Relaxed structures from a DFT study of Ru at the coincidence interface of Rh(111) with N-terminated WC-type TaN(0001)

They can include metastable forms and reference structures, such as a clean host or a free molecule. Learned potentials proposed many of the starting structures, and made any amorphous part.

A slab (N52Rh96RuTa39), relaxed in r2SCAN with the first 42 atoms held:
188
Lattice="10.7495 0 0 -5.3747 9.3093 0 0 0 33.78" pbc="T T F"
Ta 4.554 0.231 13.391
Ta 7.436 0.96 13.391
Ta -0.397 1.681 13.361
Ta 2.486 2.393 13.37
Ta 5.363 3.092 13.391
Ta 8.27 3.801 13.37
Ta 0.41 4.53 13.402
Ta 3.281 5.257 13.361
Ta 6.184 5.95 13.358
Ta -1.655 6.654 13.361
Ta 1.222 7.397 13.37
Ta 4.126 8.129 13.358
Ta -3.707 8.822 13.358
N 9.144 0.483 14.499
N 1.273 1.152 14.492
N 4.922 4.809 14.499
N -2.947 5.472 14.492
N 2.904 6.967 14.492
N 5.784 7.633 14.461
N -2.088 8.299 14.499
N 4.104 1.91 14.599
N 7.043 2.641 14.599
N -0.821 3.291 14.59
N 2.099 4.084 14.59
N -0.048 6.216 14.59
N 0.832 9.04 14.599
Rh 7.085 0.591 16.331
Rh 4.41 0.719 16.331
Rh 3.083 2.949 16.259
Rh 5.859 2.972 16.331
Rh 8.452 3.007 16.259
Rh 0.443 7.636 16.259
Rh 9.723 0.604 16.385
Rh 1.655 0.696 16.383
Rh 0.285 2.982 16.377
Rh 1.813 5.197 16.377
Rh 4.528 5.25 16.385
Rh -0.869 5.412 16.377
Rh 7.215 5.369 16.383
Rh 3.107 7.526 16.383
Rh 5.784 7.633 16.429
Rh -2.273 7.738 16.385
Ru 2.896 0.716 5.566
N 1.213 1.192 6.44
N 4.147 1.93 6.446
N -2.053 8.33 6.442
N 9.091 0.442 6.482
N 7.01 2.605 6.499
N -0.806 3.334 6.497
N 2.067 4.069 6.498
N 4.93 4.792 6.482
N -2.901 5.51 6.492
N 0.032 6.219 6.486
N 2.892 6.921 6.479
N 5.777 7.633 6.489
N 0.836 9.062 6.5
Ta 7.442 0.987 7.525
Ta -0.466 1.671 7.529
Ta 5.399 3.142 7.534
Ta 8.266 3.817 7.52
Ta 0.379 4.515 7.528
Ta 3.299 5.236 7.477
Ta 6.228 5.943 7.516
Ta -1.632 6.633 7.529
Ta 1.232 7.405 7.48
Ta 4.145 8.112 7.469
Ta 4.583 0.244 7.59
Ta 2.451 2.41 7.588
Ta -3.731 8.791 7.58
N 9.095 0.503 9.093
N 1.252 1.186 9.079
N 4.123 1.896 9.086
N 7.02 2.626 9.108
N -0.831 3.332 9.107
N 2.056 4.047 9.108
N 4.975 4.748 9.094
N -2.89 5.481 9.101
N -0.027 6.19 9.098
N 2.886 6.918 9.078
N 5.793 7.631 9.095
N -2.069 8.361 9.08
N 0.82 9.076 9.109
Ta 4.547 0.234 10.492
Ta 7.438 0.952 10.485
Ta -0.411 1.668 10.475
Ta 2.48 2.385 10.488
Ta 5.37 3.095 10.483
Ta 8.266 3.811 10.482
Ta 0.408 4.53 10.49
Ta 3.302 5.249 10.466
Ta 6.197 5.958 10.469
Ta -1.659 6.676 10.475
Ta 1.233 7.394 10.47
Ta 4.127 8.116 10.458
Ta -3.722 8.826 10.476
N 9.092 0.478 11.881
N 1.255 1.194 11.878
N 4.135 1.908 11.912
N 7.025 2.613 11.91
N -0.82 3.335 11.899
N 2.062 4.066 11.898
N 4.949 4.764 11.881
N -2.902 5.469 11.876
N -0.009 6.197 11.897
N 2.876 6.93 11.868
N 5.779 7.632 11.864
N -2.064 8.348 11.885
N 0.82 9.065 11.909
Rh 1.729 2.21 18.544
Rh 4.438 2.217 18.528
Rh 7.142 2.199 18.528
Rh -2.258 4.548 18.545
Rh 1.76 6.832 18.544
Rh 0.4 9.175 18.528
Rh -0.958 2.197 18.554
Rh 0.41 4.53 18.566
Rh 3.115 4.512 18.554
Rh 5.816 4.528 18.559
Rh 4.452 6.843 18.573
Rh -3.614 6.875 18.573
Rh -0.927 6.882 18.554
Rh -4.983 9.183 18.573
Rh -2.29 9.213 18.559
Rh 3.08 9.16 18.559
Rh 0.405 1.431 20.744
Rh 3.1 1.427 20.742
Rh 5.785 1.427 20.734
Rh 8.466 1.433 20.735
Rh 1.751 3.748 20.737
Rh 4.44 3.746 20.735
Rh -0.937 3.76 20.737
Rh 7.127 3.752 20.742
Rh -2.272 6.085 20.744
Rh 0.417 6.082 20.737
Rh 3.098 6.076 20.744
Rh -0.925 8.412 20.735
Rh 1.753 8.412 20.741
Rh 5.788 6.077 20.755
Rh -3.617 8.414 20.755
Rh 4.436 8.41 20.755
Rh 1.754 0.655 22.95
Rh 4.441 0.654 22.946
Rh 7.128 0.65 22.946
Rh 9.818 0.652 22.948
Rh 3.1 2.983 22.947
Rh 5.788 2.979 22.946
Rh 8.476 2.977 22.947
Rh 4.441 5.308 22.947
Rh 7.133 5.306 22.949
Rh -2.276 7.633 22.947
Rh 0.408 7.633 22.947
Rh 3.096 7.632 22.949
Rh 0.413 2.981 22.953
Rh -0.931 5.304 22.953
Rh 1.753 5.306 22.953
Rh 5.786 7.634 22.951
Rh -0.934 2.203 25.129
Rh 1.756 2.205 25.13
Rh 4.442 2.205 25.128
Rh 7.128 2.202 25.128
Rh -2.278 4.528 25.129
Rh 0.41 4.531 25.131
Rh 3.098 4.531 25.129
Rh 5.785 4.529 25.127
Rh -3.62 6.857 25.128
Rh -0.935 6.859 25.129
Rh 1.751 6.86 25.129
Rh 4.439 6.858 25.128
Rh -4.964 9.187 25.128
Rh -2.276 9.187 25.127
Rh 0.408 9.186 25.128
Rh 3.095 9.186 25.127
Rh 0.413 1.428 27.282
Rh 3.1 1.429 27.281
Rh 5.788 1.428 27.281
Rh 8.476 1.429 27.28
Rh -0.93 3.757 27.283
Rh 1.756 3.756 27.283
Rh 4.444 3.756 27.28
Rh 7.133 3.756 27.281
Rh -2.274 6.084 27.282
Rh 0.414 6.082 27.283
Rh 3.101 6.083 27.282
Rh 5.788 6.084 27.28
Rh -3.618 8.41 27.28
Rh -0.93 8.41 27.28
Rh 1.757 8.409 27.281
Rh 4.445 8.41 27.28

A slab (N52Rh96RuTa39, net moment 3.6 μB), relaxed in r2SCAN with the first 42 atoms held:
188
Lattice="10.7495 0 0 -5.3747 9.3093 0 0 0 33.78" pbc="T T F"
Ta 4.554 0.231 13.391
Ta 7.436 0.96 13.391
Ta -0.397 1.681 13.361
Ta 2.486 2.393 13.37
Ta 5.363 3.092 13.391
Ta 8.27 3.801 13.37
Ta 0.41 4.53 13.402
Ta 3.281 5.257 13.361
Ta 6.184 5.95 13.358
Ta -1.655 6.654 13.361
Ta 1.222 7.397 13.37
Ta 4.126 8.129 13.358
Ta -3.707 8.822 13.358
N 9.144 0.483 14.499
N 1.273 1.152 14.492
N 4.922 4.809 14.499
N -2.947 5.472 14.492
N 2.904 6.967 14.492
N 5.784 7.633 14.461
N -2.088 8.299 14.499
N 4.104 1.91 14.599
N 7.043 2.641 14.599
N -0.821 3.291 14.59
N 2.099 4.084 14.59
N -0.048 6.216 14.59
N 0.832 9.04 14.599
Rh 7.085 0.591 16.331
Rh 4.41 0.719 16.331
Rh 3.083 2.949 16.259
Rh 5.859 2.972 16.331
Rh 8.452 3.007 16.259
Rh 0.443 7.636 16.259
Rh 9.723 0.604 16.385
Rh 1.655 0.696 16.383
Rh 0.285 2.982 16.377
Rh 1.813 5.197 16.377
Rh 4.528 5.25 16.385
Rh -0.869 5.412 16.377
Rh 7.215 5.369 16.383
Rh 3.107 7.526 16.383
Rh 5.784 7.633 16.429
Rh -2.273 7.738 16.385
Ru 2.896 0.716 5.512
N 1.206 1.193 6.435
N 4.152 1.935 6.44
N -2.051 8.323 6.435
N 9.09 0.449 6.482
N 7.015 2.612 6.495
N -0.813 3.337 6.494
N 2.063 4.066 6.502
N 4.938 4.789 6.482
N -2.899 5.504 6.488
N 0.026 6.215 6.486
N 2.893 6.921 6.482
N 5.782 7.632 6.493
N 0.836 9.066 6.504
Ta 7.438 0.98 7.514
Ta -0.449 1.669 7.527
Ta 5.388 3.128 7.534
Ta 8.266 3.817 7.516
Ta 0.388 4.515 7.517
Ta 3.3 5.232 7.477
Ta 6.223 5.95 7.502
Ta -1.638 6.649 7.526
Ta 1.229 7.407 7.479
Ta 4.148 8.115 7.468
Ta 4.559 0.243 7.603
Ta 2.464 2.39 7.601
Ta -3.72 8.813 7.594
N 9.097 0.496 9.089
N 1.253 1.185 9.086
N 4.122 1.895 9.093
N 7.019 2.623 9.104
N -0.829 3.333 9.103
N 2.058 4.045 9.106
N 4.967 4.75 9.089
N -2.891 5.483 9.096
N -0.022 6.195 9.094
N 2.886 6.918 9.076
N 5.793 7.634 9.092
N -2.069 8.363 9.087
N 0.817 9.075 9.106
Ta 4.548 0.233 10.496
Ta 7.439 0.951 10.482
Ta -0.412 1.668 10.474
Ta 2.479 2.387 10.491
Ta 5.37 3.095 10.483
Ta 8.266 3.811 10.479
Ta 0.409 4.531 10.488
Ta 3.301 5.25 10.466
Ta 6.196 5.958 10.466
Ta -1.659 6.676 10.474
Ta 1.234 7.394 10.47
Ta 4.127 8.115 10.458
Ta -3.723 8.825 10.48
N 9.092 0.478 11.88
N 1.254 1.195 11.88
N 4.136 1.909 11.913
N 7.026 2.613 11.908
N -0.821 3.336 11.898
N 2.061 4.067 11.899
N 4.95 4.764 11.88
N -2.903 5.468 11.874
N -0.009 6.196 11.896
N 2.876 6.93 11.869
N 5.778 7.631 11.864
N -2.064 8.347 11.887
N 0.821 9.065 11.91
Rh 1.73 2.21 18.543
Rh 4.439 2.217 18.527
Rh 7.143 2.199 18.527
Rh -2.257 4.548 18.544
Rh 1.761 6.832 18.543
Rh 0.401 9.175 18.527
Rh -0.958 2.197 18.553
Rh 0.411 4.53 18.564
Rh 3.116 4.512 18.553
Rh 5.817 4.528 18.558
Rh 4.453 6.842 18.571
Rh -3.613 6.875 18.572
Rh -0.926 6.882 18.553
Rh -4.982 9.182 18.572
Rh -2.289 9.213 18.558
Rh 3.081 9.159 18.558
Rh 0.406 1.43 20.742
Rh 3.102 1.426 20.74
Rh 5.786 1.427 20.732
Rh 8.467 1.433 20.733
Rh 1.753 3.748 20.735
Rh 4.441 3.745 20.733
Rh -0.936 3.759 20.735
Rh 7.128 3.752 20.74
Rh -2.27 6.085 20.742
Rh 0.418 6.082 20.735
Rh 3.099 6.076 20.742
Rh -0.924 8.412 20.734
Rh 1.755 8.412 20.74
Rh 5.789 6.076 20.753
Rh -3.616 8.414 20.753
Rh 4.437 8.41 20.753
Rh 7.13 0.649 22.943
Rh 1.756 0.655 22.947
Rh 4.443 0.653 22.943
Rh 9.82 0.652 22.945
Rh 3.101 2.982 22.944
Rh 5.79 2.979 22.943
Rh 8.478 2.976 22.944
Rh 4.443 5.307 22.945
Rh 7.135 5.305 22.947
Rh -2.274 7.632 22.945
Rh 0.41 7.632 22.944
Rh 3.098 7.631 22.946
Rh 5.788 7.633 22.949
Rh 0.414 2.981 22.951
Rh -0.929 5.304 22.951
Rh 1.754 5.306 22.951
Rh -0.932 2.202 25.126
Rh 1.758 2.204 25.127
Rh 4.444 2.204 25.125
Rh 7.13 2.201 25.125
Rh -2.276 4.527 25.126
Rh 0.412 4.53 25.128
Rh 3.1 4.53 25.126
Rh 5.787 4.528 25.124
Rh -3.618 6.856 25.125
Rh -0.933 6.858 25.126
Rh 1.753 6.859 25.126
Rh 4.441 6.857 25.125
Rh -4.962 9.187 25.126
Rh -2.274 9.186 25.125
Rh 0.41 9.185 25.125
Rh 3.097 9.185 25.125
Rh 0.415 1.427 27.279
Rh 3.102 1.427 27.279
Rh 5.79 1.427 27.279
Rh 8.478 1.427 27.278
Rh -0.928 3.755 27.28
Rh 1.758 3.754 27.281
Rh 4.446 3.754 27.278
Rh 7.135 3.755 27.279
Rh -2.272 6.082 27.279
Rh 0.416 6.081 27.281
Rh 3.103 6.082 27.279
Rh 5.79 6.082 27.277
Rh -3.616 8.408 27.277
Rh -0.928 8.408 27.278
Rh 1.76 8.407 27.279
Rh 4.447 8.408 27.277
